{"compound": "VWS3Se", "space_group": "P3m1", "method": "rVV10", "volume [Å³ per atom]": 18.9}
{"compound": "Lu₃IrCo₂", "space_group": "P3̄m1, trigonal", "method": "SevenNet-0 (machine-learned potential)", "volume [Å³ per atom]": 18.1}
{"compound": "Lu₂AsTe", "space_group": "P6₃/mmc, hexagonal", "method": "r²SCAN", "volume [Å³ per atom]": 25.0}
{"compound": "CrPTe₃", "space_group": "C2/m, monoclinic", "system": "under biaxial strain of -1% in the (001) plane", "method": "rev-vdW-DF2", "volume [Å³ per atom]": 26.7}